At the DFT-HSE06 level, the (100) surface of YSc4N5 (space group I4/m) (14.4 Å film) shows an IP of 3.96 eV. According to MS1, the (110) surface of La2AuP2O (space group C2/m) (8.0 Å film) has an IP of 2.95 eV. At the DFT-PBEsol level, the (11-20) surface of Al4PAs3 (space group P3m1) (4.0 Å film) shows an IP of 5.81 eV. According to DFT-PBEsol, the (100) surface of GaAl4As5 (space group I-4m2) (6.0 Å film) has an IP of 5.30 eV. According to DFT-PBEsol, the (001) surface of CoTeO3 (space group Pnma) (7.9 Å film) (remark: not the ground state) has an IP of 4.53 eV. At the SOGGA level, monoclinic Ba2Bi2S5(100) (space group C2/m, No. 12) (11.8 Å thick film) shows an IP of 3.77 eV. At the DFT (LDA) level, the (11-20) surface of In4GaAs3Sb2 (space group R3m) (8.7 Å film) shows an IP of 4.87 eV. At the DFT (LDA) level, the (010) surface of SrCrMn2F8 (space group Cmmm) (11.1 Å film) (remark: not the ground state) shows an IP of 4.11 eV.